We ran r²SCAN molecular dynamics on the recoil ejection of N from the surface of pristine TiN(100) after an uptake of 8.4 O atoms nm⁻² (0.71 nm² slab at 0 K, N launched at 10.14 eV along the outward normal from 2.26 Å below the top atom, 3 bonds to substrate Ti, single run) and found that its kinetic energy of the N along the normal (at 93.38 fs) is 0.17 eV, its kinetic energy of the N along the normal (at 118.64 fs) is 0.44 eV, its kinetic energy of the N along the normal (at 138.29 fs) is 0.53 eV and its kinetic energy of the N along the normal (at 157.94 fs) is 0.53 eV.